Calculated properties

Ca2CrMgO6 (space group I4/m)
functional: M06-SX
calculated direct band gap: 2.008 eV

Au4Pt5 (space group I4/mmm)
functional: PET-OMat-S (machine-learned potential)
formation energy per atom: 0.04 eV per atom

Ca2MgS3 (space group P-3m1)
functional: DFT-LDA
mean atomic volume: 20.1 Å³ per atom

O8Sc3Y (space group Cm)
functional: GGA-PBEsol
remark: without LO-TO splitting
highest phonon wavenumber at q = 0 (without LO–TO splitting): 931 1/cm

CTiY (space group P4/nmm)
functional: GGA-PBEsol
density of states within about 0.2 eV of the Fermi energy: 0.875 states/eV per atom
GH: 67.75 GPa
E_VRH: 169.2 GPa
elastic stiffness constant C11: 199.6 GPa
elastic stiffness constant C12: 69.87 GPa
elastic stiffness constant C13: 73.20 GPa

GaO8V3 (space group Cm), -1.2% uniaxial deformation along [010]
functional: SevenNet-l3i5 (machine-learned potential)
remark: without LO-TO splitting
highest phonon wavenumber at q = 0 (without LO–TO splitting): 870 1/cm

Cl6CuSn (space group R-3)
functional: r²SCAN
net magnetic moment μ: 0.12 μ_B/atom

MgN2Zr (space group I4_1/amd)
functional: revM11
calculated bandgap energy: 6.64 eV

TiTaCu2 (space group P2/m)
functional: GGA-PBEsol
incompressibility: 151 GPa

AlMgRu (space group Pmmm)
functional: PBEsol+DMFT
long-time d-shell moment in the paramagnet (maximum over sites): 0.226 Bohr magnetons
largest instantaneous d-shell moment m_inst: 1.351 Bohr magnetons
effective mass enhancement: 1.397

Al2As2BiGa (space group I-4m2), same cell size and shape as GaAl2As2Sb
functional: HSE
calculated bandgap energy: 1.19 eV

CuGaIrPd (space group F-43m)
functional: PET-OMAD-S (machine-learned potential)
incompressibility: 196 GPa

AlSiTa4 (space group I422)
functional: DFT-LDA
calculated bandgap energy: 0.00 eV

AlBeInTe4 (space group I-4)
functional: MACE-MPA-0 (machine-learned potential)
formation energy per atom: -0.41 eV per atom

GeSi3Ta4Zr4 (space group I4mm)
functional: r²SCAN
mass density: 9.425 g/cc
⟨dNN⟩: 2.748 Å
cell length a: 5.423 Å
unit-cell edge length c: 14.92 Å
mean Ge–neighbor distance (9 nearest neighbors): 2.789 Å
mean Si–neighbor distance (9 nearest neighbors): 2.773 Å

AuCl3K4 (space group Pm-3m)
functional: MACE-MPA-0 (machine-learned potential)
GH: 8.18 GPa
E_VRH: 21.30 GPa
elastic stiffness constant C11: 34.05 GPa
elastic stiffness constant C12: 9.95 GPa
elastic stiffness constant C44: 6.28 GPa
ν_VRH: 0.303

CaCu2Sn (space group P4/mmm)
functional: r²SCAN+SOC
mean atomic volume: 19.0 Å³ per atom

manganese disilicide (space group P6_222)
functional: HSE
net magnetic moment μ: 0.33 μ_B/atom

lanthanum lutetium oxide (space group P-6m2)
functional: DFT-LDA
calculated direct band gap: 1.955 eV
measured: LaLuO3 (perovskite, Pnma): optical gap 5.6 eV

Al4CoPt2 (space group R-3m), ε_biax = -1.2% in the (0001) plane
functional: GGA-PBEsol
remark: without LO-TO splitting
highest phonon wavenumber at q = 0 (without LO–TO splitting): 356 1/cm

ScZr4 (space group I4/m)
functional: r²SCAN
mean atomic volume: 23.4 Å³ per atom

delafossite AgAlO2 (space group R-3m), -1.6% biaxial strain in the (0001) plane
functional: rVV10
energy difference ΔE with respect to the unstrained lattice: 7.133 meV/atom
avg. in-plane stress (+ = tension): -6.082 GPa

MgCdSe2 (space group R3m), -3.6% uniaxial strain along [0001]
functional: HSE
calculated direct band gap: 2.296 eV
energy difference ΔE with respect to the unstrained lattice: 7.313 meV/atom
uniaxial stress σ (positive in tension): -2.158 GPa

Al4Ba2Ga3InSr2 (space group I4mm), [110]–[001] shear strain: +4.5%
functional: optB86b-vdW
calculated bandgap energy: 0.00 eV